Calculated properties

crystal; symmetry; case; method; result
W-Mo compound W4Mo; I4/m, no. 87; -; DFT (r2SCAN); "equilibrium crystal shape (ECS) elongation 1; equilibrium crystal shape (ECS) flatness 1; percentage area of the main crystallographic form in the equilibrium habit 42.5 %; average surface energy of the equilibrium crystal shape 3.55 J/m^2; formation energy at a particle size of 5 nm 0.442 eV atom⁻¹; equilibrium crystal shape (ECS) sphericity Ψ 0.95"
Ta3GaN (tantalum gallium nitride); Cmcm, no. 63; (130) slab; the study of adsorption in HSE06 (starting from r2SCAN's structures); "H adsorption energy (HSE06) -0.89 eV; OH adsorption energy (HSE06) -1.119 eV; HSE06 adsorption energy difference E_ads(H) − E_ads(OH) 0.23 eV"
BaY2O4 (barium yttrium oxide); Pnma, no. 62; -; r2SCAN (on a learned potential's structures, which DFT didn't relax again where its forces were small, with any size correction from that potential's own relaxations); 3D percolation barrier for vacancy-mediated O migration 1.38 eV
Tl3InS2 (thallium indium sulfide); C2/m, no. 12; -; r2SCAN+rVV10; formation energy from the elements -0.4 eV atom⁻¹
Np-Pd compound NpPd8; I4/mmm, no. 139; (301) slab; DFT (r2SCAN); r²SCAN adsorption energy E_ads of molecularly adsorbed H2S -0.75 eV
CaIn2Se4 (calcium indium selenide); Fddd, no. 70; -; r2SCAN+rVV10; V/N 28 A^3/atom
MoTeSe; P-3m1, no. 164; -; optB86b-vdW; V/N 23 A^3/atom
Ba5Co5O14 (barium cobalt oxide); P-3m1, no. 164; (0001) slab; DFT (r2SCAN); VBM depth below vacuum 4.6 eV
Y2SiCl2; R-3m, no. 166; -; HSE06+D3; formation energy from the elements -1.8 eV atom⁻¹
Ga4GeSb2Se; I-4; -; the study of doping limits (r2SCAN+rVV10, against HSE06's band edges); "VBM-referenced Fermi energy at the hole-doping limit 0.03 eV; n-type Fermi-level limit below E_C 0.41 eV"
Y3Si2 (yttrium silicide); P4/mbm, no. 127; (110) slab; DFT (r2SCAN); surface energy σ 1.4 J/m^2
CuAl3As2Se2 (001) surface; P-4m2, no. 115; -; DFT (r2SCAN); surface energy σ 0.3 J/m^2
Ta5Os; C2/m; -; DFT (r2SCAN); formation energy from the elements -0.2 eV atom⁻¹
La-Co-Ag compound La2Co2Ag; Cmmm, no. 65; -; a learned potential, on slabs that it relaxed and DFT didn't; "mean surface energy γ of the equilibrium morphology (slabs relaxed by ML force field, not by DFT) 1.18 J/m^2; Wulff area fraction of the main facet family from slabs relaxed with a machine-learning potential but not with DFT 16 %; flatness of the Wulff construction from slabs optimized with a machine-learned interatomic potential and not with DFT 1.277; equilibrium crystal shape (ECS) elongation from MLFF-relaxed slabs without DFT relaxation 1.02; ECS sphericity from MLFF-relaxed slabs without DFT relaxation 0.96"
Sc3GaO; Pm-3m; (111) surface; r2SCAN+rVV10; work function Φ 4.1 eV
Hf11N12 (hafnium nitride); P-1, no. 2; -; r2SCAN+rVV10; computed band-gap energy 0.0 eV
BiCoSb14Te24; Cm, no. 8; -; hybrid DFT (HSE06); computed band-gap energy 0.0 eV
AlTaO4 (aluminum tantalum oxide); P2/c, no. 13; -; G0W0 from r2SCAN; quasi-particle gap from single-shot GW 5.99 eV
Ba2Mg2Al15; R-3m; -; DFT (r2SCAN); magnetic moment per atom 0.0 μB/atom
Ta-Mn compound TaMn3; P3m1, no. 156; -; r2SCAN+rVV10; "shear elastic modulus 107 GPa; Young's modulus of elasticity 244 GPa"
BiSiTe3; P-31m, no. 162; -; optB86b-vdW; "crystal density 6.17 g/cm^3; formation energy with respect to competing phases -38 meV/atom"
Pb3(BO3)2; C2/m, no. 12; -; HSE06+D3; "computed minimum direct band gap 4.01 eV; computed electronic band gap E_g with SOC included 3.63 eV; crystal density 7.52 g/cm^3; formation energy with respect to competing phases 29 meV/atom"
Cs4RhO5 (cesium rhodium oxide); P21/m, no. 11; -; hybrid DFT (HSE06); computed band-gap energy 1.3 eV
BiCu2O4; I41/a; neutral O vacancy, O-rich; DFT (r2SCAN); defect formation energy 1.9 eV
MnRuAs2 (manganese ruthenium arsenide); Pmn21, no. 31; (011) slab; DFT (r2SCAN); r²SCAN adsorption energy E_ads of molecularly adsorbed H2O -0.58 eV
Ag4CdSi2S7; Cc, no. 9; -; DFT (r2SCAN); magnetic moment per atom 0.0 μB/atom
Fe3CrV4O16 (iron chromium vanadium oxide); C2, no. 5; double counting: following, kelvin: 600; PBEsol+DMFT at 600 K, paramagnetic; "paramagnetic DMFT band gap 2.0 eV; largest long-lived local moment along one axis in paramagnetic DMFT 4.66 μ_B; maximum instantaneous local moment along a single axis (DMFT) 4.69 μ_B"
Ta-Pd-Pt compound TaPdPt2; Pmmn, no. 59; (001) slab; RPBE; "ΔE_H (RPBE) -0.31 eV; ΔE_S (RPBE) -1.587 eV; RPBE adsorption energy difference E_ads(H) − E_ads(S) 1.28 eV"
Tb5As4Te; Immm, no. 71; -; DFT (r2SCAN); bulk modulus 80 GPa
Y-Rh-Ag compound Y4RhAg; F-43m, no. 216; -; DFT (r2SCAN); "shear elastic modulus 25 GPa; Young's modulus of elasticity 65 GPa"
LiHgAsO4; I-4; neutral O vacancy, O-rich; DFT (r2SCAN); defect formation energy 1.9 eV
CaMnTi2O6; P42mc; -; r2SCAN+U; equilibrium crystal shape (ECS) flatness 1